rhombohedral TaLaSn2O6 (space group R-3, #148) | PBEsol | formation energy per atom -2.3 eV/atom
orthorhombic W2S2TeSe (space group Imm2, #44) | PBEsol | density of states within about 0.4 eV of the Fermi energy 0.503 states/eV per atom
tetragonal Al4GaAs2Sb3 (space group I-4m2, #119), (001) biaxial strain, ε∥ = -1.5%, ε⊥ = 0 | r2SCAN+D4 (remark: doubtful) | electron band mass 0.29 m_0
MnO2 (space group I4/m) | AM05 (remark: not the ground state) | magnetic moment 1.0 Bohr magnetons per atom
Ag5FCl4 (space group I4/mmm) | PET-MAD-S 1.6+D3(BJ) (machine-learned potential) | average volume per atom 21 Å3/atom
tetragonal MgB2Te4 (space group I4/m, #87) | PBEsol | modulus of rigidity (Hill average) 15.55 GPa | E_Hill 39.36 GPa | elastic constant C11 42.82 GPa | elastic constant C12 20.05 GPa | elastic constant C13 7.67 GPa | elastic constant C33 105.8 GPa
tetragonal AgBa2SbO6 (space group I4/m, #87), +2.4% [001] uniaxial strain | HSE06 | calculated electronic band gap 2.2 eV
monoclinic SnHgAg2STe3 (space group Cm, #8), -0.8% biaxial strain parallel to (010) | PET-OMat-S (machine-learned potential) | elastic strain energy 0.725 meV atom⁻¹ | mean in-plane stress σ∥ (positive = tensile) -0.452 GPa
hexagonal FeTe (space group P6_3/mmc, #194) | LDA | density of states within about 0.2 eV of the Fermi energy 1.178 states/eV per atom | mean carrier speed at the Fermi energy 2.773 10⁵ m/s | near-EF spin polarization -49.17 % | largest on-site spin moment 2.281 μB [observed: FeTe (P4/nmm): ordered moment 2.3 μB (for Fe, approximate)]
tetragonal Al5Ni2RuCo2 (space group P4mm, #99), -1.5% [001] uniaxial strain | PBEsol | average volume per atom 12 Å3/atom
tetragonal Mn8Ge (space group I4/mmm, #139), (001) biaxial strain, ε∥ = +1.6%, ε⊥ = 0 | HSE06 | calculated electronic band gap 0.0 eV
monoclinic SnPt2GeSe2 (space group P2_1, #4), (001) biaxial strain, ε∥ = -4.5%, ε⊥ = 0 | HSE06 | mean NN distance 2.450 Å | shortest bond length from Pt to its first coordination sphere 2.429 Å | maximum first-shell Pt–neighbour separation r_max 2.578 Å